| Formula | Method | Maximum atomic magnetic moment μ_max [Bohr magnetons] | Volume magnetization μ0M [T] | Energy by which FM order is favored over the best competing order [meV per magnetic atom] |
|---|---|---|---|---|
| cubic perovskite PaBaO3 | r²SCAN | 0.73 | 0.00 | -4 |